DFT results

crystal, symmetry, case, theory, remark, formation energy [eV]
ordered GaSe0.5S0.5, -, "neutral Se-site vacancy in a sheet, 32-atom cell, from the pure elements", PBEsol, -, 2.68
quartz (SiO2), P3_121, "neutral Li interstitial, 27-atom cell, Si-rich", revPBE+D3(BJ), doubtful: it includes the strain energy of another functional's geometry, 1.33
In5AlAs6, Cm, "neutral Al interstitial, 36-atom cell, from the pure elements", PET-OMAD-S+D3(BJ) (machine-learned potential), -, 1.80
La2TiMoN4, P-6m2, "neutral Mo vacancy, 32-atom cell, from the pure elements", SevenNet-0 (machine-learned potential), -, 1.96
TiBaO3, Pm, "neutral antisite Ti on the Ba sublattice, 30-atom cell, from the pure elements", MACE-MPA-0 (machine-learned potential), -, 2.03
alpha-AlF3, R-3c, "neutral F vacancy, 32-atom cell, F-rich", PBEsol, -, 6.84
Cd2SeSO8, Pm, "neutral O-site vacancy (site 2 of 6), 24-atom cell, from the pure elements", WC, doubtful: it includes the strain energy of another functional's geometry, 0.40
ordered In0.5Ga0.5Se, -, "neutral In-site vacancy in a sheet, 32-atom cell, from the pure elements", TPSS, doubtful: it includes the strain energy of another functional's geometry, 2.74
ordered Sc0.5Al0.5N, P3m1, "neutral Sc-site vacancy, 36-atom cell, from the pure elements", PET-OMat-S (machine-learned potential), -, 9.72
Mg4CdSeTe4, R-3m, "neutral Li interstitial, 30-atom cell, from the pure elements", r²SCAN, doubtful: it includes the strain energy of another functional's geometry, -0.49
Pb3La5Cl, P6_3/mcm, "neutral Cl-site vacancy, 36-atom cell, from the pure elements", MACE-MPA-0 (machine-learned potential), -, 3.97
Ru2BaP2, I4/mmm, "neutral Ru-site vacancy, 25-atom cell, from the pure elements", PET-OMat-S (machine-learned potential), -, 2.21
SnSi5C6, P3m1, "neutral antisite C on the Si sublattice (site 3 of 5), 48-atom cell, from the pure elements", MACE-MPA-0+D3(BJ) (machine-learned potential), -, 4.52
Ga3AlAs2Sb2, R3m, "neutral As-on-Ga antisite (next to 3 As and 1 Sb), 32-atom cell, from the pure elements", PW91, doubtful: it includes the strain energy of another functional's geometry, 1.44
Cu2Mg, Fd-3m, "neutral Mg-site vacancy, 24-atom cell, Mg-rich", MACE-MPA-0 (machine-learned potential), -, 1.58
MoWS3Te, P3m1, "neutral Te-site vacancy, 24-atom cell, from the pure elements", LDA, doubtful: it includes the strain energy of another functional's geometry, 1.81